Simulation summary

Calculations on orthorhombic YAlC in Cmcm with r2SCAN meta-GGA yield a resistivity ρ at 300 K of 22.6 micro-ohm cm.
Calculations on cubic perovskite CaNiH<sub>3</sub> with DFT (PBEsol) yield a resistivity ρ at 300 K of 2.6 micro-ohm cm.
With DFT (PBEsol), we obtain for Ca2PdPt2 in Immm a resistivity ρ at 300 K of 16.6 micro-ohm cm.
With r2SCAN meta-GGA, we obtain for tetragonal Na<sub>2</sub>PdH<sub>2</sub> in I4/mmm a resistivity ρ at 300 K of 36.1 micro-ohm cm.
With DFT (PBEsol), we obtain for orthorhombic CaPdCd<sub>2</sub> in Cmcm a resistivity ρ at 300 K of 14.2 micro-ohm cm.
Calculations on LiCuSn in P63/mmc with r2SCAN meta-GGA yield a resistivity ρ at 300 K of 15.3 micro-ohm cm.
Calculations on trigonal Sc<sub>3</sub>Be<sub>8</sub>P<sub>8</sub> in P-3m1 with r2SCAN meta-GGA yield a resistivity ρ at 300 K of 33.3 micro-ohm cm.
Calculations on trigonal HfCu<sub>2</sub>P<sub>2</sub> in P-3m1 with r2SCAN meta-GGA yield a resistivity ρ at 300 K of 25.1 micro-ohm cm.
Calculations on hexagonal Zr<sub>2</sub>B<sub>2</sub>S in P-6m2 with r2SCAN meta-GGA yield a resistivity ρ at 300 K of 16.4 micro-ohm cm.
Calculations on hexagonal LiN<sub>2</sub> in P6<sub>3</sub>/mmc with DFT (PBEsol) yield a resistivity ρ at 300 K of 29.6 micro-ohm cm.
With r2SCAN meta-GGA, we obtain for tetragonal MoGeSi in I4mm a resistivity ρ at 300 K of 18.5 micro-ohm cm.
Calculations on hexagonal LaMgCu<sub>2</sub> in P6<sub>3</sub>/mmc with r2SCAN meta-GGA yield a resistivity ρ at 300 K of 35.5 micro-ohm cm.